Computed values

[BLYP] Br1 H3 Sr2 in P3̄m1 (remark: without LO-TO splitting): highest Γ-point phonon frequency = 952 1/cm
[PBEsol] Ga1 Se5 Sr1 Ta1 in C2/c: wavenumber of the lowest-lying optical phonon at the Brillouin zone centre (negative if imaginary) = -93.94 1/cm
[PET-OMat-S (machine-learned potential)] Be2 Cd1 S2 Se1 in Imm2: wavenumber of the lowest-lying optical phonon at the Brillouin zone centre (negative if imaginary) = 83.24 1/cm
[MVS] Ti2MoNi in Fm-3m, on the lattice of Ti2MoAl: net magnetic moment μ = 0.00 μB/atom
[B1WC] As1 Au1 Sr2 in Fm3̄m: theoretical smallest valence-to-conduction band gap at the same k-point = 1.225 eV
[PBEsol] ScInZr2N4 in Cmmm (remark: without LO-TO splitting): highest Γ-point phonon frequency = 558 1/cm
[PBEsol] Lu3 Mg1 N1 in Pm3̄m: Poisson's ratio from the Hill-averaged bulk and shear moduli = 0.247, speed of sound (longitudinal, polycrystalline) = 4.108 km/s, v_t (polycrystal) = 2.381 km/s, Θ_D (elastic) = 286.9 K
[HSE06] Ag1 Cu1 Sc2 Se4 in Cm: theoretical E_g = 1.86 eV